First-principles data

DFT (r2SCAN) predicts that CaGeN2 (I-42d) has a r2SCAN-calculated ε_inf of 5.20.